At the DFT-HSE06 level, K2NbO3F (space group I4mm) shows a theoretical min. direct gap of 3.97 eV and a theoretical band gap including spin-orbit coupling of 3.06 eV.
At the DFT-r2SCAN level, YPd7Sn2 (space group I4/mmm) shows a real permittivity ε′ at 633 nm of -0.18 and an ε2 at 633 nm of 27.